Computed values

With r²SCAN+rVV10, we obtain for Cs2CrNp2S6 [C2/m] a centre of gravity of the occupied Cs 5p states with respect to the top of the valence band of -9.40 eV, a centre of gravity of the occupied Cr 3d states with respect to the top of the valence band of -2.80 eV, a centre of gravity of the occupied Np 5f states with respect to the top of the valence band of -0.98 eV and a centre of gravity of the occupied S 3p states with respect to the top of the valence band of -3.06 eV.
With DFT-r2SCAN, we obtain for Li2UNpN4 [I-4m2] a centre of gravity of the occupied U 6d states with respect to the top of the valence band of -3.98 eV, a centre of gravity of the occupied U 5f states with respect to the top of the valence band of -2.39 eV and a centre of gravity of the occupied Np 6d states with respect to the top of the valence band of -3.60 eV.